* SrLaAg2Ge2 (P-3m1): r2SCAN+SOC density of electronic states g(E) within roughly 0.4 eV on either side of the Fermi level 0.580 states/eV per atom
* VNiO4 (Imma, No. 74): r2SCAN+rVV10 calculated largest energy gap near the Fermi level 0.375 eV, calculated E_gap (HOMO-LUMO) 0.375 eV
* Ti3TaCo8 (P-4m2): PBEsol+DMFT maximum PM-phase persistent d-shell moment 0.225 Bohr magnetons, largest equal-time local magnetic moment of any d shell 1.634 Bohr magnetons
* Hg2SeTe (P-4m2, No. 115), (100) face, slab thickness = 20.2 Å: HISS+SOC calculated minimum direct band gap 0.534 eV
* Ag3ScAs2O7N (Cm, No. 8), closely spaced dopants: hybrid DFT (HSE06) cell parameter a 16.20 Å, b 5.805 Å, cell length c 9.212 Å, shortest N···N pair distance d_min 2.800 Å
* RhAgF4 (P21/c, No. 14), neutral rhodium-site vacancy (V_{Rh}), 24-atom supercell, elemental reference states: DFT (r2SCAN) E_form 3.46 eV
* Sr2Zn2GeSn (P-6m2), (11-20) surface, 6.7 Å film: r2SCAN+rVV10 density of electronic states g(E) within roughly 0.2 eV on either side of the Fermi level 0.473 states/eV per atom
* CuCeOTe (P4/nmm, No. 129), (100) face, slab thickness = 8.1 Å: PBEsol+SOC density of electronic states g(E) within roughly 0.2 eV on either side of the Fermi level 1.748 states/eV per atom, maximum spin magnetic moment on a single atom 0.843 Bohr magnetons, largest single-atom μ_orb (magnitude) 1.063 Bohr magnetons
* Au2Ag7 (P-31m): PET-OMat-S (machine-learned potential) c44 19.76 GPa, Voigt-Reuss-Hill Poisson ratio ν_VRH 0.395
* Zn2MgSr5 (Fmmm, No. 69), neutral magnesium-on-zinc antisite (Mg_{Zn}), 32-atom supercell, elemental reference states: DFT (LDA) (remark: doubtful: it includes the strain energy of another functional's geometry) E_form 0.19 eV
* Mg3Ca4 (R-3, No. 148): DFT-PBEsol lowest ω_opt(Γ) (< 0 if imaginary) 61.62 cm-1
* RhLaBa2 (P4/nmm, No. 129), (100) face, slab thickness = 6.1 Å: hybrid DFT (HSE06) electron work function 2.44 eV